DFT results

| formula | system | functional | remark | offset of the solid's Fermi-referenced Ru 3d binding energy from the vacuum-referenced Ru 3d ionization energy of gaseous RuO4 [eV] |
|---|---|---|---|---|
| amorphous Al2O3 between Ru(0001) electrodes | mean line of the regular Ru atoms inside the electrode in a stack | LAK ΔSCF on r²SCAN geometries | one small model of the interface; the stack has a lower, rebuilt form | -15.23 |